Simulation summary

When the (11-20) surface of SrAl2Ge2O8 (P-3) (8.0 Å film) is calculated with DFT-LDA, the CBM depth below vacuum is 4.05 eV. When the Al_{Si} defect (site 3 of 3) in Y2Ir3GaSi4 (C222) (1 in 12) is calculated with r2SCAN meta-GGA, the ΔE_sub is 0.24 eV. We ran r2SCAN meta-GGA on the Pt_{Si} defect in alpha-cristobalite SiO2 (1 in 8) and found that its average bond length at the dopant site (4 nearest neighbors) is 1.906 Å and its relative change in volume per atom is 3.685 %. We ran HSE06 hybrid DFT on Ge2SnSi3C6 (P1) and found that its directional harmonic mean hole mass ⟨1/mh*⟩⁻¹ is 0.365 m_e. When Ti3SiO (Cmcm) is calculated with r²SCAN+rVV10, the density of states within about 0.4 eV of the Fermi energy is 0.460 states/eV per atom. We ran GAM on the (11-20) surface of KZnSb (P63/mmc) (4.5 Å film) (remark: doubtful: it includes the strain energy of another functional's geometry) and found that its surface energy per unit area is 0.28 J m⁻². When the F_{S} defect (6-fold site) in V3S4 (P63/m) (1 in 16) is calculated with N12, the density of states within about 0.4 eV of the Fermi energy is 0.615 states/eV per atom. When the In_{Hg} defect in HgS (P42/mnm) (1 in 16) is calculated with SOGGA11 (remark: doubtful), the ΔE_sub is -0.37 eV. When the (100) surface of Fe8Pt (I4/mmm) (12.8 Å film) is calculated with r2SCAN meta-GGA, the magnetization M is 2.54 μB per atom. When the (11-20) face of BaPtZn (P-6m2) (4.4 Å film) is calculated with HISS, the electron work function is 2.58 eV. We ran HSE12s+SOC on the (100) surface of PdZrSb2 (P4/nmm) (8.5 Å film) and found that its electron work function is 4.49 eV. We ran r2SCAN meta-GGA on Zn substituting for Al (site 3 of 4) in GaAl4P2As3 (Cm) (1 in 12) and found that its computed largest spacing between adjacent energy levels near the Fermi level is 1.785 eV and its computed energy gap between occupied and unoccupied states is 0.000 eV. When the (110) surface of Ba4AuAg2 (C2/m) (13.8 Å film) is calculated with r²SCAN+SOC, the density of states within about 0.2 eV of the Fermi energy is 0.775 states/eV per atom. When the neutral V_{O} defect (site 1 of 4) in SrGa2B2O7 (Cmcm) (48-atom cell) is calculated with HSE06 hybrid DFT, the computed largest spacing between adjacent energy levels near the Fermi level is 5.032 eV and the computed energy gap between occupied and unoccupied states is 5.032 eV. We ran TASK on the (1 0 0) face of HfAsP (P4/nmm) (3.6 Å film) and found that its CBM depth below vacuum is 4.27 eV. We ran HSE06 hybrid DFT on the neutral Ti_{W} defect in WTiO4 (P21) (24-atom cell, from the pure elements) (remark: doubtful: it includes the strain energy of another functional's geometry) and found that its ΔEf is -4.20 eV.